r2SCAN+rVV10 predicts that Ca3Mg2 (R-3m, No. 166) has an atomic volume of 34 Å³ per atom. hybrid DFT (HSE06) gives YCuGeS3 (Cmcm) a formation energy from the elements of -1.0 eV/atom. r2SCAN+U predicts that KNiO2 (Pmmn, No. 59) has a largest local moment of 1.78 Bohr magnetons, a μ_0M of 0.00 T and an E(lowest non-FM order) − E(FM) of -128.7 meV per magnetic atom. DFT (r2SCAN) gives LaNiSb (P6_3/mmc, No. 194) a calculated VBM–CBM gap of 0.0 eV.